crystal	space group	system	theory	result
VCr₃	No. 123	Nb(V), sublattice concentration 1/8	r2SCAN	lattice constant a 4.064 Å; c-axis lattice parameter 2.876 Å; mean dopant-site bond length (CN = 8) 2.530 Å; volumetric strain based on volume per atom 1.423 %
GaAl₇Sb₈	No. 156	-	r2SCAN	lattice constant a 4.350 Å; c-axis lattice parameter 28.68 Å
Sn5Si3Ge8	Pm	-	r2SCAN	lattice constant a 7.215 Å; b lattice parameter 4.149 Å; c-axis lattice parameter 13.78 Å; cell angle beta (conventional cell) 90.02 °
1T-PtS2	P-3m1	Co substituting for Pt, 16.7% Co	r²SCAN+rVV10	lattice constant a 3.532 Å; c-axis lattice parameter 4.869 Å; mean dopant-site bond length (CN = 6) 2.280 Å; volumetric strain based on volume per atom -6.072 %
niobium diboride	No. 164	Si(Nb), sublattice concentration 1/18	r2SCAN	lattice constant a 3.096 Å; c-axis lattice parameter 3.338 Å; mean dopant-site bond length (CN = 12) 2.409 Å; volumetric strain based on volume per atom 0.011 %
MgZn₂S₃	No. 157	As(S) (next to 4 Zn), sublattice concentration 1/18	r2SCAN	lattice constant a 6.709 Å; c-axis lattice parameter 6.384 Å; mean dopant-site bond length (CN = 4) 2.428 Å; volumetric strain based on volume per atom 0.879 %
Ca₂ZnGa₄Al₃	No. 115	Cd(Zn), sublattice concentration 1/4	r2SCAN	lattice constant a 4.274 Å; c-axis lattice parameter 10.94 Å; mean dopant-site bond length (CN = 4) 2.697 Å; volumetric strain based on volume per atom 1.102 %
Sc6ZrSe8	I4/mmm	S substituting for Se (6-fold site), 1 in 16	r2SCAN	lattice constant a 7.651 Å; c-axis lattice parameter 10.85 Å; mean dopant-site bond length (CN = 6) 2.549 Å; volumetric strain based on volume per atom -0.745 %
Pt₃B	No. 17	Al(B), sublattice concentration 1/8	r2SCAN	lattice constant a 3.853 Å; b lattice parameter 7.321 Å; c-axis lattice parameter 4.006 Å; mean dopant-site bond length (CN = 6) 2.401 Å; volumetric strain based on volume per atom 2.461 %
HfNb₂TiO₈	No. 35	-	r2SCAN	lattice constant a 6.734 Å; b lattice parameter 6.760 Å; c-axis lattice parameter 6.203 Å
CsCl₂	No. 139	Sr(Cs), sublattice concentration 1/10	HSE06	lattice constant a 4.715 Å; c-axis lattice parameter 22.23 Å; volumetric strain based on volume per atom -3.955 %
Ag₁₂In₆Sn	No. 148	-	r2SCAN	lattice constant a 12.29 Å; c-axis lattice parameter 8.937 Å